First-principles data

Q: What does DFT (r2SCAN) give for a gallium atom occupying a tin lattice site in cassiterite (tin dioxide) (q = +1)?
A: The separation between gallium and its 4th closest neighboring oxygen atom is 1.99 Å, the bond-stretching force constant k between Ga and its 4th closest O atom is 3.7 eV/Å², the separation between gallium and its 5th closest neighboring oxygen atom is 2.04 Å, the bond-stretching force constant k between Ga and its 5th closest O atom is 1.8 eV/Å², the separation between gallium and its 6th closest neighboring oxygen atom is 2.28 Å and the bond-stretching force constant k between Ga and its 6th closest O atom is 0.6 eV/Å².